| compound | case | method | remark | result |
|---|---|---|---|---|
| free-standing HfO₂ slab (parent phase: monoclinic P21/c, orientation: (111), cation layers: 5) | surface loading of 1 HF for every 49 Å² of each face | r2SCAN+rVV10 | not checked against measurements | average bond length d of surface F atoms with 1 cation neighbor 1.97 Å; average net Bader charge of F with 1 cation neighbor at the surface -0.74 e; mean d(M–O_2c) at the surface 2.01 Å; average Bader charge of 2-fold coordinated surface O -1.28 e; mean d(M–O_3c) at the surface 2.13 Å; average Bader charge of 3-fold coordinated surface O -1.32 e |
| unsupported (111) nanosheet comprising 5 cationic layers of orthorhombic Pca21-ZrO₂ | P ∥ c, 1 HF(ads) per face, 46 Å² cell | r2SCAN+rVV10 | not checked against measurements; it may have no barrier to the lower form; only metastable | mean bond length of F bound to 1 cation (at the polarization's negative face) 1.96 Å; mean Bader charge of F bound to 1 cation (at the polarization's negative face) -0.73 e; mean M–(μ_2-O) bond distance on the face with negative bound charge 2.00 Å; mean Bader charge on O atoms coordinated to 2 cations on the negatively poled surface -1.26 e; mean M–(μ_3-O) bond distance on the face with negative bound charge 2.14 Å; mean Bader charge on O atoms coordinated to 3 cations on the negatively poled surface -1.32 e |
| unsupported (010) nanosheet comprising 6 cationic layers of orthorhombic Pca21-Hf₀.₅Zr₀.₅O₂ | both faces modified, each with 1 × (2 F replacing one O) per 27 Å² cell, Hf and Zr occupying alternate planes, polar along c | r2SCAN+rVV10 | not checked against measurements | average bond length d of surface F atoms with 1 cation neighbor 1.91 Å; average net Bader charge of F with 1 cation neighbor at the surface -0.69 e; mean d(M–F_2c) at the surface 2.10 Å; average Bader charge of 2-fold coordinated surface F -0.74 e; mean d(M–O_2c) at the surface 1.97 Å; average Bader charge of 2-fold coordinated surface O -1.19 e |